Computed values

[RPBE on r2SCAN geometries] TiN (Fm-3m, cubic), Au_{i} migration (remark: not checked against measurements): migration energy for three-dimensional diffusion = 1.53 eV, solution energy at the highest saddle point, relative to bulk Au = 12.94 eV, E_int − E_min, with E_int for the true interstitial and E_min for the lowest-energy form, on a host site = 1.22 eV, activation energy for migration as a true interstitial, with no stop on a host atom's site = 0.31 eV
[RPBE on r2SCAN geometries] TiC (Fm-3m, cubic), vacancy-mediated Au diffusion, occupying the C lattice site, associated with a missing C atom (remark: not checked against measurements; activation energies built on it missed their lab check): migration energy for three-dimensional diffusion = 2.87 eV, E_saddle,max (solute hops) − E_min (solute–vacancy pair) = 1.55 eV
[RPBE] Si adatom on the C40 TaSi2(11-20) slab ending in a mixed Si–Ta layer, unreconstructed surface, lowest-energy termination (remark: the same calculation in r2SCAN missed its lab check on pure metals' adatoms; this ideal face wouldn't be stable in equilibrium): energy barrier to migration parallel to [001] = 1.23 eV, migration barrier across [001] = 1.17 eV
[PBEsol] GaN, Co_{i} migration, path: the lowest for long-range travel within one plane, charge +2 (remark: not checked against measurements): migration barrier = 1.00 eV, pressure derivative of the migration barrier, dE_m/dP = 3.7 Å³
[RPBE] CaSi (Cmcm, orthorhombic), V_{Si} (remark: the same calculation in r2SCAN missed its lab check on diffusion in compounds): activation energy for migration along [001] = 0.60 eV, Ea of diffusion along [001], formation energy included, stoichiometric material at 300 °C = 1.83 eV
[HSE06 on r2SCAN geometries] NbC (Fm-3m, cubic), Al_{i} migration (remark: not checked against measurements; a hybrid on so coarse a k-mesh is unreliable in a metal): migration energy for three-dimensional diffusion = 2.44 eV
[r2SCAN] ZrN (Fm-3m), Ta migration by the interstitial mechanism (remark: not checked against measurements): migration energy for three-dimensional diffusion = 1.28 eV, solution energy at the highest saddle point, relative to bulk Ta = 12.02 eV
[r2SCAN] LiAl (Fd-3m, cubic), Al_{i} (remark: this method missed its lab check on diffusion in compounds; its lowest form is Al on Li's site plus Li interstitial): migration barrier = 0.15 eV, transition-state energy referenced to the unreconstructed defect = 0.13 eV
[PBEsol] Al adatom on Al3Lu(100) (L12 structure, Al/Lu-terminated), unreconstructed surface, lowest-energy termination (remark: the same calculation in r2SCAN missed its lab check on pure metals' adatoms): migration barrier = 0.07 eV, activation energy for diffusion (formation + migration), stoichiometric crystal at 300 °C = 1.26 eV
[RPBE] Al, Al-vacancy-assisted migration of Al-site Nb, path: the lowest for long-range travel: migration barrier = 1.91 eV
[RPBE] Al3Li (Pm-3m), interstitial Al (remark: the same calculation in r2SCAN missed its lab check on diffusion in compounds; its lowest form is Al on Li's site plus Li interstitial): migration barrier = 0.07 eV, activation energy for diffusion (formation + migration), stoichiometric crystal at 300 °C = 2.26 eV, activation energy for migration, measured from the lowest-lying metastable configuration on the path = 0.02 eV
[HSE06 on r2SCAN geometries] Ti2AlN (P63/mmc), Mo migration by the interstitial mechanism (remark: not checked against measurements; a hybrid on so coarse a k-mesh is unreliable in a metal): Em in the (001) plane = 0.51 eV